Simulation summary

At the DFT (r2SCAN) level, Ag2HgO2 (#15) shows an energy of formation of -0.22 eV per atom.
According to r2SCAN+U, Mg3MoO6 (#148) has a density of 4.06 g/cm³ and an energy above competing phases of 58 meV/atom.
According to hybrid DFT (HSE06), SrCaAg2P2 (#164) has a computed band gap of 0.85 eV.
At the DFT (r2SCAN) level, Pd6PbSe2 (#107) shows a net moment of 0.00 μB per atom.
At the hybrid DFT (HSE06) level, ZnBe2N2 (#139) shows a computed least direct gap of 4.07 eV.
At the G₀W₀@r2SCAN (with r2SCAN's spin-orbit coupling added) level, Li2HgO2 (#139) shows a computed least direct gap by G0W0 with spin-orbit coupling of 2.27 eV and a computed excess of the least direct gap over the band gap by G0W0 with spin-orbit coupling of 0.04 eV.
According to hybrid DFT (HSE06), Zn2P2Se6 (#12) has a computed band gap of 2.11 eV.
At the DD-r2SCANH with spin-orbit coupling level, LuHO (F-43m) shows a computed band gap of 5.82 eV.
According to r2SCAN+rVV10, NbO2F (#123) has a net moment of 0.00 μB per atom.
According to HSE06+D3, wurtz-stannite AgCd2GaSe4 (#31) has a volume of 25.9 Å³ per atom.
At the DFT (PBEsol) level, ScCuH (#129) shows a net moment of 0.00 μB per atom.
At the Boltzmann equation in r2SCAN level, half-Heusler DyNiSb shows a share of the lattice thermal conductivity that is tunnelling between modes at 300 K by the Boltzmann equation in r2SCAN of 1 %, a mean lattice thermal conductivity in r2SCAN at 300 K of 9.32 W/(m K), a ratio of the best direction's lattice thermal conductivity to the worst's at 300 K by the Boltzmann equation in r2SCAN of 1.00, a lattice thermal conductivity in its worst direction at 300 K by the Boltzmann equation in r2SCAN of 9.32 W/(m K) and a mean width of the phonons, as a share of their frequency, at 300 K by the Boltzmann equation in r2SCAN of 1.0 %.
At the r2SCAN+rVV10 with independent particles and HSE06's gap, where absorption reaches 1 per μm level, MoSi2P4 (P63/mmc) (remark: by direct transitions alone, 0.05 eV above the indirect gap) shows a photon energy at which absorption reaches 1 per μm of 1.19 eV.
At the r2SCAN+D4 level, HgAlS2 (C2/m) shows a net moment of 0.00 μB per atom.
At the GW (G₀W₀@r2SCAN) level, KSCN (#46) shows a computed band gap of 7.05 eV.
At the DFT (r2SCAN) level, HfNb4SnC4 (#166) shows a density of 8.88 g/cm³, a cohesive energy of 7.28 eV/atom and a states at Fermi level of 0.344 per eV per atom.